DFT results

(010)-oriented AgIn2Te3I surface [#8], film thickness 4.4 Å
functional: AM05
remark: doubtful: it includes the strain energy of another functional's geometry
surface energy: 0.24 J m⁻²

Mg4NiAu2 intermetallic [#166], (10-10) surface, film thickness 5.2 Å
functional: PBEsol
surface energy: 1.17 J m⁻²

SrRh2Ga2 intermetallic [#139], (100) surface, film thickness 4.3 Å
functional: PBEsol
surface energy: 1.42 J m⁻²

AuNi3Sn3 intermetallic [#8], (010) surface, film thickness 4.0 Å
functional: PBEsol
surface energy: 1.24 J m⁻²

La6Co2Pd [P-31m], (11-20) surface, 10.4 Å film
functional: r2SCAN+rVV10
surface energy: 0.94 J m⁻²

(110)-oriented B2 TiRu surface, film thickness 12.9 Å
functional: r²SCAN
surface energy: 2.79 J m⁻²

V3Ru [Cmcm], (001) surface, 8.4 Å film
functional: HSE03
remark: doubtful: it includes the strain energy of another functional's geometry
surface energy: 3.17 J m⁻²

PtPd5Cu6 intermetallic [#65], (010) surface, film thickness 18.9 Å
functional: HSE06
remark: doubtful: it includes the strain energy of another functional's geometry
surface energy: 1.42 J m⁻²